Computed values

| crystal | symmetry | system | theory | remark | magnetic moment per atom [μ_B/atom] |
|---|---|---|---|---|---|
| PdNi2 | P-3m1 | (11-20) surface, 6.6 Å film | PBE | - | 0.59 |
| hexagonal gadolinia | - | (0001) facet, 17.3 Å film | LDA | - | 2.80 |
| FeTiB2 | Pmn21 | - | PBE | not the ground state | 0.33 |
| nickel (Ni) | - | (11-20) thin film, about 8 Å thick, with Fe for the outermost Ni | PBE | - | 1.46 |
| YGdN2 | P4/mmm | (110) facet, 7.3 Å film | PBEsol | - | 1.75 |
| Fe5CoNi2 | Cmm2 | (010) surface, 9.6 Å film | r2SCAN | - | 2.15 |
| TiVO4 | Cmmm | (010) facet, 6.5 Å film | PBE | - | 0.17 |
| Co3Ag | Pm-3m | - | r2SCAN | - | 1.46 |